DFT results

r²SCAN on HSE06 geometries run on diamond cubic elemental silicon, indium–indium defect pair (In_Si–In_Si), charge -1, spin 1/2, about D3d symmetry, nucleus: Si with 4 Si at 2.34 to 2.37 Å, 3.71 Å from the atom with the most spin, mean of 6 alike (remark: the isotropic part lacks core polarization) finished: A_iso(²⁹Si) = -19.8 MHz, ²⁹Si anisotropic HFCC A_aniso (A∥ = A_iso + 2A_aniso) = -2.99 MHz
r²SCAN on HSE06 geometries run on beta-trisilicon tetranitride, yttrium-for-silicon substitution, charge 0, spin 1/2, about Cs symmetry, nucleus: Si with 4 N at 1.71 to 1.75 Å, 1.73 Å from the atom with the most spin (remark: the isotropic part lacks core polarization) finished: A_iso(²⁹Si) = 24.9 MHz, ²⁹Si anisotropic HFCC A_aniso (A∥ = A_iso + 2A_aniso) = -0.16 MHz
PBEsol on HSE06 geometries run on 4H-carborundum, cobalt at an interstitial site, 4H polytype, charge 0, spin 1/2, about Cs symmetry, nucleus: Si with 4 C at 1.87 to 1.99 Å and 1 Co at 2.22 Å, 2.22 Å from the atom with the most spin, mean of 2 alike (remark: this charge is never the stable one; the isotropic part lacks core polarization) finished: A_iso(²⁹Si) = 3.21 MHz, ²⁹Si anisotropic HFCC A_aniso (A∥ = A_iso + 2A_aniso) = -4.80 MHz
r²SCAN on HSE06 geometries run on α-quartz silicon(IV) oxide (#154), vacant oxygen site, charge +1, spin 1/2, about C1 symmetry, nucleus: Si with 3 O at 1.62 Å, with the most spin (remark: this charge is never the stable one; the isotropic part lacks core polarization) finished: A_iso(²⁹Si) = -1170 MHz, ²⁹Si anisotropic HFCC A_aniso (A∥ = A_iso + 2A_aniso) = -56.7 MHz
r²SCAN on HSE06 geometries run on disilicon dinitride oxide (#36), nitrogen–silicon divacancy (Va_N–Va_Si), charge +1, spin 1, about C1 symmetry, nucleus: Si with 1 O at 1.62 Å and 3 N at 1.72 to 1.74 Å, 1.72 Å from the atom with the most spin, mean of 2 alike (remark: the isotropic part lacks core polarization) finished: A_iso(²⁹Si) = 16.5 MHz, ²⁹Si anisotropic HFCC A_aniso (A∥ = A_iso + 2A_aniso) = -0.27 MHz
r²SCAN on HSE06 geometries run on zinc-blende SiGe, vacant germanium site, an ordered alloy, charge -2, spin 1, about D2d symmetry, nucleus: Si with 3 Ge at 2.43 to 2.50 Å, with the most spin, mean of 4 alike (remark: a lower, rearranged state exists; the state is in doubt; the isotropic part lacks core polarization) finished: A_iso(²⁹Si) = -227 MHz, ²⁹Si anisotropic HFCC A_aniso (A∥ = A_iso + 2A_aniso) = -8.90 MHz